Computed values

alpha-Al2O3 (R-3c), Mn on Al's site, charge +1, spin 3/2, about C3 symmetry by DD-PBE0 on HSE06 geometries => net unpaired spin on all aluminum atoms combined 0.03 electrons, net unpaired spin on all manganese atoms combined 2.99 electrons, net unpaired spin on all oxygen atoms combined -0.02 electrons
wurtzite aluminum nitride, yttrium-calcium pair (YAl–CaAl), q = +1, S = 1, approx. Cs point group by HSE06 => net unpaired spin on all aluminum atoms combined -0.01 electrons, net unpaired spin on all calcium atoms combined 0.10 electrons, net unpaired spin on all nitrogen atoms combined 1.91 electrons, net unpaired spin on all yttrium atoms combined 0.00 electrons